First-principles data

1. gaseous Mo(EtCp)⁺, triplet, rearranged, cation of: (ethylcyclopentadienyl)molybdenum: ωB97M-V//ωB97X-D3(BJ) (remark: the singlet is spin-contaminated, so the true gap is probably about twice this) electronic energy of the singlet relative to the triplet 0.27 eV
2. pair of neutral Lu and Pt atoms in vacuum, spin-polarized (unrestricted), lowest state found: scalar-relativistic CCSD(T) (remark: unlike r2SCAN's) net number of unpaired spins (0.9 Å apart) 1